Relaxed structures from a DFT study of (CH3)3CNH2 adsorbed on Ru(0001) precovered with 3.1 Me-amd per nm²

They can include metastable forms and reference structures, such as a clean host or a free molecule. Learned potentials proposed many of the starting structures, and made any amorphous part.

A slab (C24H56N11Ru100), relaxed in rev-vdW-DF2 with the first 50 atoms held:
191
Lattice="13.5531 0 0 -6.7765 11.7373 0 0 0 27.5" pbc="T T F"
Ru 0 1.565 6
Ru 2.711 1.565 6
Ru 5.421 1.565 6
Ru 8.132 1.565 6
Ru 10.842 1.565 6
Ru -1.355 3.912 6
Ru 1.355 3.912 6
Ru 4.066 3.912 6
Ru 6.777 3.912 6
Ru 9.487 3.912 6
Ru -2.711 6.26 6
Ru 0 6.26 6
Ru 2.711 6.26 6
Ru 5.421 6.26 6
Ru 8.132 6.26 6
Ru -4.066 8.607 6
Ru -1.355 8.607 6
Ru 1.355 8.607 6
Ru 4.066 8.607 6
Ru 6.776 8.607 6
Ru -5.421 10.955 6
Ru -2.711 10.955 6
Ru 0 10.955 6
Ru 2.711 10.955 6
Ru 5.421 10.955 6
Ru 1.355 0.782 8.138
Ru 4.066 0.782 8.138
Ru 6.777 0.782 8.138
Ru 9.487 0.782 8.138
Ru 12.198 0.782 8.138
Ru 0 3.13 8.138
Ru 2.711 3.13 8.138
Ru 5.421 3.13 8.138
Ru 8.132 3.13 8.138
Ru 10.843 3.13 8.138
Ru -1.355 5.477 8.138
Ru 1.355 5.477 8.138
Ru 4.066 5.477 8.138
Ru 6.777 5.477 8.138
Ru 9.487 5.477 8.138
Ru -2.711 7.825 8.138
Ru 0 7.825 8.138
Ru 2.711 7.825 8.138
Ru 5.421 7.825 8.138
Ru 8.132 7.825 8.138
Ru -4.066 10.172 8.138
Ru -1.355 10.172 8.138
Ru 1.355 10.172 8.138
Ru 4.066 10.172 8.138
Ru 6.777 10.172 8.138
Ru 0 1.555 10.261
Ru 2.715 1.575 10.292
Ru 5.418 1.568 10.283
Ru 8.132 1.563 10.266
Ru 10.839 1.56 10.268
Ru -1.363 3.903 10.263
Ru 1.351 3.912 10.274
Ru 4.067 3.896 10.273
Ru 6.773 3.914 10.277
Ru 9.486 3.911 10.268
Ru -2.728 6.273 10.268
Ru 0.011 6.26 10.27
Ru 2.696 6.262 10.268
Ru 5.427 6.263 10.267
Ru 8.133 6.266 10.275
Ru -4.068 8.604 10.299
Ru -1.363 8.605 10.276
Ru 1.348 8.6 10.265
Ru 4.068 8.607 10.274
Ru 6.777 8.606 10.279
Ru 5.414 10.948 10.279
Ru -5.421 10.954 10.275
Ru -2.711 10.964 10.288
Ru 0 10.956 10.265
Ru 2.716 10.952 10.283
Ru 1.351 0.785 12.306
Ru 6.806 0.776 12.302
Ru 12.21 0.793 12.3
Ru 8.154 3.148 12.312
Ru 10.809 3.139 12.306
Ru -1.386 5.439 12.287
Ru 9.475 5.447 12.32
Ru 4.099 5.513 12.293
Ru 6.786 5.474 12.318
Ru 2.69 7.801 12.31
Ru 5.396 7.793 12.316
Ru 1.349 10.142 12.299
Ru -4.057 10.198 12.318
Ru 4.068 0.819 12.413
Ru 9.49 0.769 12.414
Ru -0.029 3.108 12.383
Ru 5.439 3.128 12.403
Ru 2.641 3.17 12.369
Ru 1.381 5.451 12.377
Ru -2.659 7.833 12.388
Ru -0.016 7.807 12.365
Ru 8.119 7.831 12.415
Ru -1.325 10.171 12.387
Ru 4.03 10.159 12.395
Ru 6.797 10.17 12.389
N -1.382 7.7 14.23
N 2.012 4.403 14.25
H -1.798 5.605 14.292
H 3.953 5.292 14.361
N 9.596 0.576 14.517
N 4.025 1.119 14.503
N 5.418 2.984 14.497
N 0.008 3.257 14.47
N 8.018 8.029 14.506
N -1.012 9.982 14.462
N 6.998 10.117 14.47
N 3.731 10.172 14.476
H 12.502 0.02 14.603
H 6.374 0.243 14.592
H 11.757 2.225 14.634
H 6.365 4.849 14.643
H 4.789 8.364 14.63
H -4.213 11.373 14.589
H 9.093 2.595 14.694
H 8.739 6.074 14.708
C -1.375 6.417 14.938
C 1.008 3.893 15.041
C 3.059 5.104 14.999
C -0.995 8.775 14.993
C 7.639 9.15 15.135
C 4.728 2.049 15.163
C 4.117 8.993 15.24
C -0.348 11.057 15.192
C 3.192 11.196 15.152
C 6.524 11.284 15.197
C 3.204 0.204 15.284
H 0.535 0.307 15.343
C 9.111 1.69 15.324
C -1.11 2.79 15.283
C 6.164 3.967 15.278
H -0.366 6.119 15.26
H 2.714 6.095 15.346
C 8.589 6.971 15.331
H 0.716 10.826 15.349
H 3.24 8.367 15.5
H 7.146 3.583 15.609
H 8.08 1.522 15.691
H -1.681 3.633 15.714
H -2.058 6.418 15.809
H -3.981 7.253 15.75
H -2.976 11.198 15.847
H 3.431 4.525 15.857
H 2.543 0.737 15.993
H -0.789 2.123 16.103
H 9.762 1.904 16.193
H 5.61 4.321 16.164
H 7.92 6.692 16.169
H 4.658 9.247 16.169
H 6.089 11.028 16.181
H -0.822 11.265 16.169
H 0.527 8.012 16.293
C -0.449 8.524 16.377
C 1.074 4.077 16.537
C 7.995 9.32 16.598
C 4.793 2.037 16.679
C 3.002 11.067 16.653
H 1.325 5.113 16.801
H -4.509 9.027 16.761
H -0.296 9.451 16.937
H 2.667 10.054 16.913
H -5.671 10.355 16.932
H 9.036 0.038 17.034
H 5.838 2.138 17.01
H 1.869 3.449 16.975
H 0.128 3.819 17.021
H 4.973 6.607 17
H -1.109 7.871 16.966
H 4.393 1.112 17.104
H 4.238 2.884 17.117
H 7.379 8.678 17.248
H 3.948 11.248 17.194
H 2.555 6.928 17.573
C 5.236 6.827 18.046
H 5.43 7.907 18.135
H 6.173 6.295 18.283
C 2.814 7.125 18.623
N 3.894 4.954 18.808
H 2.919 8.213 18.755
C 4.114 6.406 18.996
H 4.743 4.444 19.071
H 1.979 6.786 19.258
H 3.159 4.631 19.446
C 4.5 6.75 20.445
H 4.667 7.832 20.572
H 5.426 6.228 20.733
H 3.704 6.445 21.142

A slab (C24H56N11Ru100), relaxed in rev-vdW-DF2 with the first 50 atoms held:
191
Lattice="13.5531 0 0 -6.7765 11.7373 0 0 0 27.5" pbc="T T F"
Ru 0 1.565 6
Ru 2.711 1.565 6
Ru 5.421 1.565 6
Ru 8.132 1.565 6
Ru 10.842 1.565 6
Ru -1.355 3.912 6
Ru 1.355 3.912 6
Ru 4.066 3.912 6
Ru 6.777 3.912 6
Ru 9.487 3.912 6
Ru -2.711 6.26 6
Ru 0 6.26 6
Ru 2.711 6.26 6
Ru 5.421 6.26 6
Ru 8.132 6.26 6
Ru -4.066 8.607 6
Ru -1.355 8.607 6
Ru 1.355 8.607 6
Ru 4.066 8.607 6
Ru 6.776 8.607 6
Ru -5.421 10.955 6
Ru -2.711 10.955 6
Ru 0 10.955 6
Ru 2.711 10.955 6
Ru 5.421 10.955 6
Ru 1.355 0.782 8.138
Ru 4.066 0.782 8.138
Ru 6.777 0.782 8.138
Ru 9.487 0.782 8.138
Ru 12.198 0.782 8.138
Ru 0 3.13 8.138
Ru 2.711 3.13 8.138
Ru 5.421 3.13 8.138
Ru 8.132 3.13 8.138
Ru 10.843 3.13 8.138
Ru -1.355 5.477 8.138
Ru 1.355 5.477 8.138
Ru 4.066 5.477 8.138
Ru 6.777 5.477 8.138
Ru 9.487 5.477 8.138
Ru -2.711 7.825 8.138
Ru 0 7.825 8.138
Ru 2.711 7.825 8.138
Ru 5.421 7.825 8.138
Ru 8.132 7.825 8.138
Ru -4.066 10.172 8.138
Ru -1.355 10.172 8.138
Ru 1.355 10.172 8.138
Ru 4.066 10.172 8.138
Ru 6.777 10.172 8.138
Ru -4.077 8.607 10.245
Ru -0.001 1.567 10.286
Ru 2.707 1.57 10.259
Ru 5.43 1.568 10.275
Ru 8.115 1.571 10.279
Ru 10.858 1.573 10.259
Ru -1.354 3.906 10.277
Ru 1.355 3.912 10.285
Ru 4.074 3.905 10.28
Ru 6.78 3.91 10.304
Ru 9.476 3.911 10.278
Ru -2.713 6.258 10.258
Ru 0.001 6.26 10.258
Ru 2.701 6.272 10.277
Ru 5.419 6.263 10.261
Ru 8.125 6.251 10.273
Ru -1.347 8.617 10.274
Ru 1.348 8.611 10.305
Ru 4.056 8.62 10.289
Ru 6.772 8.601 10.253
Ru 2.703 10.939 10.281
Ru -5.419 10.961 10.264
Ru -2.698 10.961 10.275
Ru -0.001 10.955 10.305
Ru 5.429 10.957 10.27
Ru 1.395 0.782 12.319
Ru 4.051 0.788 12.313
Ru 6.759 0.786 12.335
Ru 9.466 0.797 12.28
Ru 2.712 3.14 12.32
Ru 10.869 3.123 12.302
Ru -1.361 5.461 12.289
Ru 1.356 5.459 12.315
Ru 4.02 5.488 12.302
Ru -2.747 7.82 12.279
Ru 5.414 7.832 12.3
Ru 8.14 7.83 12.291
Ru -4.072 10.181 12.29
Ru 12.198 0.74 12.367
Ru 0.025 3.134 12.435
Ru 5.41 3.143 12.411
Ru 8.186 3.14 12.415
Ru 6.719 5.495 12.381
Ru 9.508 5.485 12.367
Ru -0.066 7.801 12.387
Ru 2.72 7.835 12.402
Ru 6.819 10.148 12.382
Ru -1.389 10.155 12.409
Ru 1.38 10.174 12.426
Ru 4.131 10.216 12.359
H 9.685 0.652 14.3
N 4.8 11.417 14.251
N 9.604 5.385 14.443
N 8.576 3.308 14.497
N 5.316 3.437 14.496
N 6.436 5.466 14.458
H 7.741 7.075 14.543
N -0.403 7.772 14.463
N 2.789 8.033 14.492
N -1.724 9.683 14.47
N 1.553 10.004 14.523
N 6.749 10.194 14.471
H 4.29 1.633 14.639
H -1.089 2.463 14.648
H 0.9 6.147 14.555
H 3.766 6.19 14.607
H -3.325 7.372 14.554
H -3.119 11.234 14.617
N -0.31 3.136 14.71
H -4.981 9.211 14.691
H 0.096 11.471 14.726
H 1.965 1.623 14.807
H 7.35 1.665 14.769
H -0.754 4.056 14.83
C 10.531 0.385 14.973
C 5.722 10.783 15.048
C 9.192 4.316 15.121
C 5.762 4.531 15.13
C 6.906 6.658 15.13
C -1.16 8.653 15.121
C -3.398 6.484 15.208
C 0.169 6.666 15.197
H 6.133 7.447 15.172
C 2.236 9.049 15.161
H 0.541 0.719 15.335
C 4.694 2.404 15.31
H 2.102 4.151 15.257
C 3.456 7.009 15.278
C 7.812 9.69 15.327
C -2.485 10.624 15.282
H 10.884 1.336 15.414
C 7.98 2.322 15.374
C 0.789 10.909 15.366
H -0.594 5.918 15.492
C 1.251 1.498 15.64
H -2.392 6.261 15.591
H 4.36 7.387 15.785
H -1.824 11.312 15.844
H 3.297 11.504 15.755
H 8.733 1.711 15.897
C 0.524 2.806 15.913
H 3.863 2.778 15.924
H -5.257 10.516 15.874
H 1.418 11.627 15.91
H 5.419 1.909 15.987
H -3.146 10.128 16.009
H 2.798 6.571 16.051
H 9.517 6.765 16.068
H 0.7 6.975 16.113
H 7.456 8.956 16.07
H 0.199 10.377 16.123
H 7.352 2.782 16.155
C 1.53 3.921 16.173
H 7.29 6.475 16.152
H 1.802 1.163 16.536
H 1.034 4.833 16.527
C 9.431 4.24 16.617
C 5.446 4.686 16.605
C -1.431 8.498 16.609
C 5.605 10.727 16.556
C 2.366 9.104 16.674
H 4.356 4.667 16.755
H -2.508 8.367 16.793
H 9.599 3.206 16.942
H 10.306 4.83 16.914
H 5.483 9.68 16.882
H 12.412 1.867 16.986
H 2.226 3.602 16.964
H 5.819 5.625 17.023
H -0.916 7.638 17.045
H 3.313 8.668 17.011
H 6.528 11.096 17.027
H 4.771 11.305 16.959
C -0.404 2.671 17.131
H 2.312 10.131 17.053
H 5.859 3.857 17.2
H 8.566 4.623 17.186
H 1.557 8.54 17.17
H -1.13 9.395 17.171
H -0.951 3.611 17.309
H 0.178 2.439 18.038

A slab (C24H56N11Ru100), relaxed in rev-vdW-DF2 with the first 50 atoms held:
191
Lattice="13.5531 0 0 -6.7765 11.7373 0 0 0 27.5" pbc="T T F"
Ru 0 1.565 6
Ru 2.711 1.565 6
Ru 5.421 1.565 6
Ru 8.132 1.565 6
Ru 10.842 1.565 6
Ru -1.355 3.912 6
Ru 1.355 3.912 6
Ru 4.066 3.912 6
Ru 6.777 3.912 6
Ru 9.487 3.912 6
Ru -2.711 6.26 6
Ru 0 6.26 6
Ru 2.711 6.26 6
Ru 5.421 6.26 6
Ru 8.132 6.26 6
Ru -4.066 8.607 6
Ru -1.355 8.607 6
Ru 1.355 8.607 6
Ru 4.066 8.607 6
Ru 6.776 8.607 6
Ru -5.421 10.955 6
Ru -2.711 10.955 6
Ru 0 10.955 6
Ru 2.711 10.955 6
Ru 5.421 10.955 6
Ru 1.355 0.782 8.138
Ru 4.066 0.782 8.138
Ru 6.777 0.782 8.138
Ru 9.487 0.782 8.138
Ru 12.198 0.782 8.138
Ru 0 3.13 8.138
Ru 2.711 3.13 8.138
Ru 5.421 3.13 8.138
Ru 8.132 3.13 8.138
Ru 10.843 3.13 8.138
Ru -1.355 5.477 8.138
Ru 1.355 5.477 8.138
Ru 4.066 5.477 8.138
Ru 6.777 5.477 8.138
Ru 9.487 5.477 8.138
Ru -2.711 7.825 8.138
Ru 0 7.825 8.138
Ru 2.711 7.825 8.138
Ru 5.421 7.825 8.138
Ru 8.132 7.825 8.138
Ru -4.066 10.172 8.138
Ru -1.355 10.172 8.138
Ru 1.355 10.172 8.138
Ru 4.066 10.172 8.138
Ru 6.777 10.172 8.138
Ru -0.002 1.555 10.262
Ru 2.714 1.575 10.293
Ru 5.419 1.566 10.282
Ru 8.131 1.563 10.264
Ru 10.841 1.558 10.267
Ru -1.362 3.904 10.262
Ru 1.351 3.913 10.273
Ru 4.067 3.896 10.274
Ru 6.771 3.916 10.275
Ru 9.488 3.911 10.266
Ru -2.728 6.274 10.266
Ru 0.011 6.261 10.27
Ru 2.697 6.262 10.269
Ru 5.427 6.263 10.267
Ru 8.132 6.265 10.273
Ru -4.067 8.607 10.296
Ru -1.362 8.605 10.277
Ru 1.348 8.6 10.266
Ru 4.069 8.608 10.276
Ru 6.78 8.607 10.28
Ru 5.414 10.947 10.282
Ru -5.423 10.951 10.277
Ru -2.713 10.964 10.288
Ru 0.001 10.955 10.267
Ru 2.717 10.951 10.284
Ru 1.351 0.782 12.305
Ru 6.804 0.776 12.303
Ru 12.207 0.793 12.301
Ru 8.155 3.15 12.305
Ru 10.813 3.137 12.304
Ru -1.385 5.439 12.286
Ru 9.477 5.446 12.316
Ru 4.103 5.511 12.297
Ru 6.781 5.478 12.314
Ru 2.691 7.801 12.311
Ru 5.397 7.794 12.315
Ru 1.349 10.142 12.302
Ru -4.06 10.197 12.32
Ru 4.065 0.822 12.415
Ru 9.489 0.772 12.412
Ru -0.028 3.106 12.383
Ru 5.441 3.125 12.399
Ru 2.642 3.172 12.366
Ru 1.379 5.452 12.376
Ru -2.659 7.833 12.386
Ru -0.017 7.808 12.37
Ru 8.124 7.823 12.413
Ru -1.328 10.172 12.385
Ru 4.031 10.162 12.401
Ru 6.8 10.163 12.403
N 2.01 4.408 14.245
N -1.4 7.712 14.232
H -1.793 5.611 14.297
H 3.961 5.272 14.354
N 9.571 0.592 14.514
N 3.997 1.141 14.5
N 5.469 2.94 14.489
N 0.017 3.243 14.472
N 8 7.955 14.508
N -1.047 9.996 14.461
N 7.055 10.079 14.488
N 3.702 10.186 14.48
H 6.321 0.263 14.594
H 0.065 0.413 14.569
H 7.104 4.233 14.618
H 9.004 6.122 14.64
H 4.718 8.357 14.634
H -4.03 11.207 14.637
H 11.837 2.096 14.665
H 9.077 2.614 14.682
C 1 3.911 15.036
C 3.059 5.109 14.989
C -1.412 6.435 14.952
C -1.042 8.793 14.999
C 4.665 2.1 15.154
C 4.067 9.003 15.249
C 7.535 9.027 15.16
C -0.414 11.082 15.202
C 3.16 11.213 15.153
C 6.679 11.276 15.226
C 3.148 0.262 15.291
C 9.087 1.712 15.315
C -1.084 2.747 15.29
C 6.294 3.861 15.267
H 2.726 6.107 15.325
H -0.415 6.151 15.319
C 8.548 6.869 15.311
H 0.646 10.858 15.398
H 3.177 8.398 15.517
H 5.61 11.275 15.495
H 5.723 4.739 15.621
H 2.286 0.804 15.72
H 8.054 1.549 15.675
H -1.725 3.573 15.653
H -2.133 6.441 15.792
H 3.424 4.538 15.855
H 7.769 6.342 15.898
H 9.334 7.22 16.007
H 6.762 3.377 16.143
H -6.273 11.439 16.136
H -3.082 11.503 16.116
H 9.735 1.925 16.185
H -0.736 2.158 16.158
H 4.619 9.253 16.175
H -0.923 11.294 16.16
H 0.422 8.02 16.364
C -0.546 8.554 16.404
C 1.032 4.162 16.525
C 4.543 2.216 16.662
H 1.316 5.201 16.738
C 7.571 9.04 16.675
C 2.961 11.086 16.652
H 2.598 10.081 16.911
H 9.013 0.074 17.034
H 3.549 1.905 17.005
H 4.717 3.241 17.01
H 1.781 3.523 17.022
H 0.06 3.971 16.99
H 4.736 6.814 17.016
H -1.238 7.923 16.979
H -4.989 9.353 17.045
H -0.394 9.486 16.955
H 7.374 8.04 17.08
H 6.825 9.721 17.098
H 5.276 1.563 17.169
H 3.909 11.239 17.199
N 4.804 6.183 17.823
H 2.638 7.75 17.886
H 5.803 5.994 17.953
H 4.854 8.876 18.54
H 2.235 6.159 18.583
C 2.767 7.102 18.769
C 4.252 6.835 19.03
C 4.964 8.157 19.366
H 6.04 7.989 19.531
H 2.301 7.606 19.629
H 3.907 4.9 19.955
C 4.412 5.848 20.19
H 4.548 8.618 20.276
H 5.476 5.634 20.376
H 3.984 6.258 21.116

A slab (C24H56N11Ru100), relaxed in rev-vdW-DF2 with the first 50 atoms held:
191
Lattice="13.5531 0 0 -6.7765 11.7373 0 0 0 27.5" pbc="T T F"
Ru 0 1.565 6
Ru 2.711 1.565 6
Ru 5.421 1.565 6
Ru 8.132 1.565 6
Ru 10.842 1.565 6
Ru -1.355 3.912 6
Ru 1.355 3.912 6
Ru 4.066 3.912 6
Ru 6.777 3.912 6
Ru 9.487 3.912 6
Ru -2.711 6.26 6
Ru 0 6.26 6
Ru 2.711 6.26 6
Ru 5.421 6.26 6
Ru 8.132 6.26 6
Ru -4.066 8.607 6
Ru -1.355 8.607 6
Ru 1.355 8.607 6
Ru 4.066 8.607 6
Ru 6.776 8.607 6
Ru -5.421 10.955 6
Ru -2.711 10.955 6
Ru 0 10.955 6
Ru 2.711 10.955 6
Ru 5.421 10.955 6
Ru 1.355 0.782 8.138
Ru 4.066 0.782 8.138
Ru 6.777 0.782 8.138
Ru 9.487 0.782 8.138
Ru 12.198 0.782 8.138
Ru 0 3.13 8.138
Ru 2.711 3.13 8.138
Ru 5.421 3.13 8.138
Ru 8.132 3.13 8.138
Ru 10.843 3.13 8.138
Ru -1.355 5.477 8.138
Ru 1.355 5.477 8.138
Ru 4.066 5.477 8.138
Ru 6.777 5.477 8.138
Ru 9.487 5.477 8.138
Ru -2.711 7.825 8.138
Ru 0 7.825 8.138
Ru 2.711 7.825 8.138
Ru 5.421 7.825 8.138
Ru 8.132 7.825 8.138
Ru -4.066 10.172 8.138
Ru -1.355 10.172 8.138
Ru 1.355 10.172 8.138
Ru 4.066 10.172 8.138
Ru 6.777 10.172 8.138
Ru -0.002 1.555 10.262
Ru 2.714 1.575 10.293
Ru 5.419 1.566 10.282
Ru 8.132 1.563 10.264
Ru 10.841 1.558 10.267
Ru -1.362 3.903 10.263
Ru 1.351 3.913 10.273
Ru 4.067 3.896 10.274
Ru 6.772 3.916 10.275
Ru 9.488 3.911 10.266
Ru -2.728 6.274 10.266
Ru 0.011 6.26 10.27
Ru 2.697 6.262 10.269
Ru 5.427 6.263 10.267
Ru 8.133 6.265 10.273
Ru -4.067 8.607 10.296
Ru -1.362 8.605 10.277
Ru 1.348 8.6 10.266
Ru 4.069 8.608 10.276
Ru 6.78 8.607 10.28
Ru 5.414 10.947 10.282
Ru -5.423 10.951 10.277
Ru -2.713 10.964 10.288
Ru 0.001 10.955 10.267
Ru 2.717 10.951 10.284
Ru 1.351 0.782 12.305
Ru 6.804 0.776 12.303
Ru 12.207 0.793 12.301
Ru 8.156 3.149 12.305
Ru 10.813 3.137 12.304
Ru -1.385 5.438 12.286
Ru 9.478 5.446 12.316
Ru 4.103 5.511 12.297
Ru 6.781 5.478 12.314
Ru 2.692 7.801 12.311
Ru 5.397 7.794 12.315
Ru 1.349 10.142 12.302
Ru -4.059 10.197 12.32
Ru 4.065 0.822 12.415
Ru 9.489 0.771 12.412
Ru -0.028 3.106 12.384
Ru 5.442 3.124 12.399
Ru 2.642 3.172 12.367
Ru 1.379 5.452 12.376
Ru -2.659 7.833 12.386
Ru -0.017 7.808 12.37
Ru 8.124 7.823 12.413
Ru -1.328 10.172 12.385
Ru 4.032 10.162 12.401
Ru 6.8 10.163 12.403
N 2.011 4.407 14.246
N -1.399 7.711 14.231
H -1.793 5.611 14.296
H 3.963 5.271 14.355
N 9.572 0.59 14.515
N 3.999 1.141 14.501
N 5.472 2.938 14.488
N 0.018 3.243 14.472
N 8.002 7.957 14.508
N -1.046 9.996 14.461
N 7.056 10.08 14.487
N 3.703 10.184 14.481
H 6.322 0.263 14.594
H 0.072 0.415 14.569
H 7.108 4.231 14.615
H 9.007 6.124 14.639
H 4.712 8.351 14.634
H -4.029 11.208 14.639
H 11.839 2.095 14.665
H 9.079 2.612 14.684
C 1 3.911 15.037
C 3.06 5.107 14.99
C -1.41 6.435 14.951
C -1.039 8.792 14.999
C 4.668 2.1 15.154
C 7.539 9.03 15.16
C -0.412 11.082 15.201
C 3.161 11.211 15.154
C 6.681 11.278 15.225
C 3.149 0.262 15.292
C 9.089 1.71 15.316
C -1.084 2.747 15.29
C 6.298 3.859 15.265
H -0.413 6.15 15.317
H 2.728 6.106 15.328
C 8.552 6.871 15.311
C 4.07 9.002 15.252
H 0.648 10.858 15.396
H 3.18 8.401 15.532
H 5.611 11.28 15.488
H 5.728 4.737 15.621
H 2.288 0.805 15.721
H 8.056 1.548 15.677
H -1.726 3.572 15.652
H -2.129 6.441 15.793
H 3.426 4.535 15.855
H 7.774 6.343 15.898
H 9.339 7.222 16.005
H 6.768 3.374 16.14
H -6.276 11.439 16.137
H -3.08 11.504 16.117
H 9.737 1.923 16.186
H -0.735 2.159 16.158
H 4.631 9.254 16.171
H -0.92 11.293 16.16
H 0.434 8.025 16.356
C -0.536 8.553 16.401
C 1.031 4.163 16.525
C 4.547 2.216 16.661
H 1.315 5.203 16.738
C 7.581 9.048 16.675
C 2.964 11.084 16.654
H 2.604 10.079 16.914
H 9.015 0.071 17.035
H 3.55 1.912 17.004
H 4.729 3.24 17.01
H 1.78 3.524 17.023
H 0.059 3.973 16.99
H 4.743 6.823 17.002
H -1.222 7.917 16.977
H -4.984 9.382 17.04
H -0.388 9.484 16.954
H 7.406 8.046 17.084
H 6.823 9.714 17.099
H 5.275 1.558 17.169
H 3.912 11.24 17.199
N 4.868 6.184 17.795
H 5.879 6.04 17.888
H 2.624 7.634 17.964
H 4.802 8.867 18.546
H 2.337 6.009 18.642
C 2.821 6.978 18.828
C 4.328 6.79 19.031
C 4.978 8.145 19.36
H 6.067 8.034 19.486
H 2.36 7.438 19.715
H 4.124 4.829 19.942
C 4.585 5.8 20.17
H 5.667 5.641 20.311
H 4.569 8.573 20.289
H 4.174 6.175 21.118
